Calculated properties

Compound & Space group & Case & Functional & Result \\
\hline
Sn$_6$Ag$_3$As & #10 & - & r2SCAN meta-GGA & net spin moment 0.00 μB per atom \\
Y2MoN3 & C2/c & - & r2SCAN meta-GGA & mass per unit volume 6.30 g cm⁻³; energy relative to competing phases 208 meV per atom; cohesive energy 6.03 eV/atom; N(E$_F$) 0.42 per eV per atom \\
MoN$_4$ & #149 & double counting: following, bands: r2scan, kelvin: 600 & r2SCAN+DMFT at 600 K & DMFT magnetic-ion character of the band-edge states (lesser of the two edge values, 0 if there is no gap or a broad band defines it) 0.00 % \\
NiFeZr$_2$ & #51 & - & r2SCAN meta-GGA & mass per unit volume 7.25 g cm⁻³; energy relative to competing phases 93 meV per atom; cohesive energy 5.38 eV/atom; N(E$_F$) 0.76 per eV per atom \\